Cd3HgGe2Te8 [C2] by PET-MAD-S 1.6 (machine-learned potential) => volume 35.4 Å³/atom
Cu1 Ga1 O1 S1(001) slab [P2_1/c], d_slab = 14.7 Å by DFT-HSE06 => surface energy 0.60 J/m2
Co6 Hf1 Zn5, thin (010)-oriented layer, approx. thickness: 12 Å, orientation: {110} (parent cubic basis), substitution: In for outermost Zn by WC (remark: doubtful) => spin polarisation near the Fermi level -42.35 %, largest spin moment on one atom 0.295 μB
SrZn2Al6 [P4/mmm], La substituting for Sr, 1 in 4 by DFT-r2SCAN (remark: doubtful) => density of states within about 0.4 eV of the Fermi level 0.391 states/eV per atom
Ge2 Ni1 Y1(100) slab [Cmcm], d_slab = 10.1 Å by DFT (LDA) => density of states within about 0.2 eV of the Fermi level 0.595 states/eV per atom
Hf6C5 [R-3m] by HISS => density of states within about 0.4 eV of the Fermi level 0.352 states/eV per atom
Hf2ZrNi4Si4 [C2/m], neutral Si vacancy (6-fold site), 33-atom cell, from the pure elements by DFT (LDA) (remark: doubtful: it includes the strain energy of another functional's geometry) => formation energy 3.98 eV
N4 Ta1 Ti2 Zr1 [P2/m], tin atom occupying a zirconium lattice site (Sn_Zr), site fraction 1/4 by r2SCAN-L => density of states within about 0.4 eV of the Fermi level 0.433 states/eV per atom
Al5 Au1 La1 Pt1(100) slab [Imm2], d_slab = 8.3 Å by vdW-DF-cx => work function 3.98 eV
Ge2 Pt1 Rh1 [Pmn2_1], silver atom occupying a rhodium lattice site (Ag_Rh), site fraction 1/8 by MACE-MPA-0 (machine-learned potential) => substitution energy 1.62 eV
Cd2 O1 Se1(100) slab [Cmc2_1], d_slab = 3.7 Å by MACE-MPA-0 (machine-learned potential) => surface energy 0.24 J/m2
Ag4 Ga3 [Cm] by DFT-r2SCAN => volume 17.1 Å³/atom